Simulation summary

According to hybrid DFT (HSE06), BiBaSe2F in No. 129 has a calculated least direct gap of 1.05 eV, a calculated band gap with spin-orbit coupling of 0.53 eV and a calculated least direct gap with spin-orbit coupling of 0.53 eV.
According to DFT (r2SCAN), ReBa2RbN4 in No. 31 has a calculated least direct gap of 2.51 eV and a calculated band gap with spin-orbit coupling of 2.49 eV.
According to r2SCAN+rVV10, TlSrBr2Cl in Cmcm has a calculated least direct gap of 4.38 eV and a calculated band gap with spin-orbit coupling of 3.81 eV.
At the DFT (r2SCAN) level, calcium hydroxide (Ca(OH)2) in No. 15 shows a calculated least direct gap of 5.14 eV.